DFT results

PBE run on Fe3Co, (010) film, about 8 Å thick ({110} on the underlying cubic axes), with Mn for the outermost Co finished: magnetic moment = 2.52 μB per atom
PBE run on PdCo₂Si₆ (space group P3̄m1, #164), (101̄1)-oriented surface, 12.4 Å slab finished: average DOS within approximately ±0.2 eV of the Fermi level = 0.358 states/eV per atom
optB88-vdW run on CdHgZnS₃ (space group P3m1, #156), zinc-site manganese (MnZn), +2% biaxial strain in the (0001) plane (indexed on the ordered cell), 1 in 4 finished: net spin magnetisation per cell = 5 Bohr magnetons, maximum local spin moment = 4.520 Bohr magnetons
PBEsol run on Ni₂GaSb (space group Pmn2₁, #31), (100)-oriented surface, 3.7 Å slab finished: surface formation energy = 1.23 J m-2